Computed values

Formula, Space group, Case, Theory, Defect formation energy [eV]
MgPb3S5Sn, Cm, "neutral Pb self-interstitial (Pb_i), 30 atoms per supercell, pure elements as reference", hybrid DFT (HSE06), 2.46